PBEsol0 predicts that SnSb₂O₆ (R3) (R3 ordering, 45% unlike pairs) (remark: doubtful: it includes the strain energy of another functional's geometry) has an energy relative to the R3 order with 50% unlike pairs of -11.35 meV/atom. PBE gives Ga₃ScO₆ (R3) (R3 ordering, 39% unlike pairs) (remark: doubtful: it includes the strain energy of another functional's geometry) an energy relative to the R3 order with 50% unlike pairs of 0.394 meV/atom.